Simulation summary

the product complex of the gas-phase reaction Hf(MeCp)2(CH3)2 + Si(OH)(CH3)(OSiH3)2 → Hf(OSi(CH3)(OSiH3)2)(MeCp)(CH3)2 + MeCpH, singlet; second reactant: a molecular model of a silanol beside a methyl; surface modeled: a low-k organosilicate; MeCpH: 1-methylcyclopentadiene by ωB97X-D3(BJ) → S − S(separated reactants) at 298 K and 1 bar -169.7 J/(mol K), sum of Hirshfeld atomic charges Σq over the fragment from reactant 1 0.22 e
Ti(OH)3Cl···H2O precursor complex on the gas-phase protolysis pathway to Ti(OH)4 + HCl, singlet by ωB97X-D3(BJ) → S − S(separated reactants) at 298 K and 1 bar -142.5 J/(mol K), sum of Hirshfeld atomic charges Σq over the fragment from reactant 1 -0.15 e
product complex of the gas-phase silylation W((CH3)3CN)2(N(CH3)2)2 + SiH4 → W((CH3)3CN)2(N(CH3)2)(SiH3) + HN(CH3)2, singlet by ωB97X-D3(BJ) → S − S(separated reactants) at 298 K and 1 bar -169.6 J/(mol K), sum of Hirshfeld atomic charges Σq over the fragment from reactant 1 0.06 e
the reactant complex of the gas-phase protolysis In(CH3)F2 + HF → InF3 + CH4, singlet by ωB97X-D3(BJ) → S − S(separated reactants) at 298 K and 1 bar -123.3 J/(mol K), length of the additional F-H bond between the two reactants 1.43 Å, order of the additional fluorine-hydrogen bond between the two reacting species from Mayer analysis 0.21, sum of Hirshfeld atomic charges Σq over the fragment from reactant 1 0.02 e
product complex of the gas-phase abstraction Ti(CH3CH(CH3)O)4 + OH → Ti(CH3CH(CH2)O)(CH3CH(CH3)O)3 + H2O, doublet by ωB97X-D3(BJ) → S − S(separated reactants) at 298 K and 1 bar -121.5 J/(mol K), sum of Hirshfeld atomic charges Σq over the fragment from reactant 1 0.16 e, net spin population on the first reactant fragment 1.00
the product complex of the gas-phase ligand exchange RhF6 + TiCl4 → RhClF5 + TiCl3F, quartet by ωB97X-D3(BJ) → S − S(separated reactants) at 298 K and 1 bar -138.9 J/(mol K), length of the additional F-Cl bond between the two reactants 4.09 Å, order of the additional fluorine-chlorine bond between the two reacting species from Mayer analysis 0.15, fluorine–titanium interatomic distance (shorter additional reactant–reactant bond) 2.07 Å, F-Ti Mayer bond index for the shorter of the additional bonds between the reactant fragments 0.32, fluorine–titanium interatomic distance (longer additional reactant–reactant bond) 2.13 Å
product complex of the gas-phase ligand exchange Ta(N(CH3)2)5 + Al(CH3)3 → Ta(N(CH3)2)4(CH3) + Al(N(CH3)2)(CH3)2, singlet by ωB97X-D3(BJ) → S − S(separated reactants) at 298 K and 1 bar -248.9 J/(mol K), length of the additional N-Al bond between the two reactants 1.97 Å, order of the additional nitrogen-aluminum bond between the two reacting species from Mayer analysis 0.60, sum of Hirshfeld atomic charges Σq over the fragment from reactant 1 0.24 e
an intermediate of the gas-phase protolysis TaI5 + (CH3)2NNH2 → Ta(CH3N(CH3)NH)I4 + HI, singlet, whose only reacting bonds are the old H-N and the new Ta-N by ωB97X-D3(BJ) → S − S(separated reactants) at 298 K and 1 bar -184.1 J/(mol K), sum of Hirshfeld atomic charges Σq over the fragment from reactant 1 -0.37 e
reactant complex of the gas-phase oxidative addition Ru(dmbd)(CO)2 + HBr → RuH(dmbd)Br(CO)2, singlet; dmbd: 2,3-dimethylbutadiene by ωB97X-D3(BJ) → S − S(separated reactants) at 298 K and 1 bar -140.1 J/(mol K), sum of Hirshfeld atomic charges Σq over the fragment from reactant 1 -0.18 e
product-complex minimum on the gas-phase potential energy surface for the protolysis RhClI2 + HI → RhI3 + HCl, singlet by ωB97X-D3(BJ) (remark: a ground state's spin is unsure) → S − S(separated reactants) at 298 K and 1 bar -137.4 J/(mol K)
reactant complex of the gas-phase ligand exchange Rh(EtCp)(chd) + AlH3 → RhH(chd) + AlH2(EtCp), singlet; chd: 1,3-cyclohexadiene by ωB97X-D3(BJ) → S − S(separated reactants) at 298 K and 1 bar -156.5 J/(mol K), length of the additional Rh-Al bond between the two reactants 2.82 Å, order of the additional rhodium-aluminum bond between the two reacting species from Mayer analysis 0.26, sum of Hirshfeld atomic charges Σq over the fragment from reactant 1 0.34 e
product complex of the gas-phase ligand exchange Ti(N(CH3)2)4 + AlI3 → Ti(N(CH3)2)3I + Al(N(CH3)2)I2, singlet by ωB97X-D3(BJ) → S − S(separated reactants) at 298 K and 1 bar -241.5 J/(mol K), length of the additional N-Al bond between the two reactants 1.90 Å, order of the additional nitrogen-aluminum bond between the two reacting species from Mayer analysis 0.73, sum of Hirshfeld atomic charges Σq over the fragment from reactant 1 0.28 e